Calculated properties

1. (1 1 0)-oriented tetragonal ZnAgGd2 surface [P4/mmm, #123], thickness t = 5.1 Å: PBEsol mean nearest-neighbor separation 2.943 angstrom, film thickness t from the outermost nuclear positions 2.660 angstrom, shortest interatomic distance 2.938 angstrom